Computed values

hexagonal Li5MgZnAs3 (#186); DD-RSH-CAM with spin-orbit coupling; theoretical band gap 2.02 eV